MnPSe4 (space group P-1, No. 2) by DFT (LDA) => computed band gap 0.00 eV